Simulation summary

Calculations on CeLi<sub>2</sub>Si<sub>2</sub> (I4/mmm, no. 139) with PBE yield a theoretical VBM–CBM gap of 0.00 eV.